HSE06 + SOC gives AgBiSCl2 in Cmcm an intrinsic carrier concentration at 900 K of 1.1e+16 cm⁻³. r2SCAN+U gives V₂MoF₈ in C2/m, no. 12 an average on-site force constant of V of 294 N/m, an average on-site force constant of Mo of 386 N/m and an average on-site force constant of F of 118 N/m. r²SCAN predicts that Ba₃IrO₆ in P4/mnc, no. 128 has an atomic volume of 16.8 Å³ per atom. PBEsol+U predicts that Cu₄O₃ in I4₁/amd, no. 141 has a highest polar LO phonon frequency of 657 cm⁻¹. r2SCAN+U gives Cr₂VMoO₆ in R3, no. 146 (calculated at 600 K) a median mean free path of heat-carrying phonons of 26 nm, a median group velocity vg of the heat carriers of 3.8 km s⁻¹ and a median lifetime of heat-carrying phonons of 5.8 ps. r2SCAN+rVV10 predicts that Y₂Ti₂O₅Te₂ in I4/mmm, no. 139 (remark: may be too low, without LO-TO splitting) has a phonon cutoff frequency of 797 cm⁻¹. HSE06 + SOC gives holes in Ba3GeO5 in P-43m a (S²σ/τ)_max at T = 300 K of 66 ×10¹⁰ W/(m K² s), a (S²σ/τ)_max at T = 600 K of 110 ×10¹⁰ W/(m K² s) and a (S²σ/τ)_max at T = 900 K of 120 ×10¹⁰ W/(m K² s). HSE gives rhombohedral ErOF an optical dielectric constant of 3.10, a n of 1.76, a birefringence Δn of 0.051, a reflectance in the transparent region below the gap of 0.076 and an αe of 3.71 Å³ per formula unit.